Formula, Symmetry, Functional, Remark, Conduction-band effective mass [m_0]
tetragonal RbYTiO4, "I4mm, no. 107", DFT-PBE, doubtful, 1.12